Computed values

crystal; space group; system; theory; remark; result
C₁₆H₆Cl₂N₄; P2₁/c, No. 14; -; HSE06+D3(BJ); doubtful; hole mass (harmonic mean over directions) 3.896 m_e
Pt₃S₃TeSe₂; Cm, No. 8; (001) in-plane biaxial strain of -0.8%; PBEsol; -; "density of states within about 0.2 eV of the Fermi level 0.198 states/eV per atom; energy relative to the unstrained cell 1.315 meV/atom; mean in-plane stress, positive in tension -1.253 GPa"
IrF₄; Fdd2, No. 43; external pressure of 7.5 GPa; HSE06; -; magnetic moment 0.20 μB per atom
Ba3Pd2Zn2; Immm; -; MS-PBEl; -; calculated band gap 0.00 eV
ordered Mg₀.₂Cd₀.₈O; I4/m, No. 87; uniaxial strain ∥ [100]: +2%, transverse dimensions constant; PBEsol; -; "density of states within about 0.2 eV of the Fermi level 0.132 states/eV per atom; uniaxial stress, positive in tension 3.862 GPa"
Cd₂Ag₃SbO₆; C2/m, No. 12; -; HSE06; -; volume 15.1 Å³ per atom
ZrHfSeO₅; Pm, No. 6; under uniaxial strain of -0.5% in the [010] direction; r2SCAN+D3(BJ); -; "energy relative to the unstrained cell 0.325 meV/atom; uniaxial stress, positive in tension -1.461 GPa"
Cu₂RhFe; P4/mmm, No. 123; -; TPSS; -; "density of states within about 0.2 eV of the Fermi level 0.742 states/eV per atom; mean Fermi velocity 3.249 10⁵ m/s; spin polarisation near the Fermi level -40.13 %; largest spin moment on one atom 3.002 μB"